First-principles data

a free-standing (101) film of 8 cation layers cut from non-polar orthorhombic (Pbcn) Hf0.5Zr0.5O2, indexed on a 4.9 × 5.7 × 5.2 Å cell, Hf and Zr in alternate planes, with 2 H2O taken up on each face per 41 Å² cell
functional: PBEsol on r2SCAN+rVV10 geometries
remark: not checked against measurements
parent bulk phase energy with the monoclinic (P21/c) bulk set to zero: 146.2 meV per cation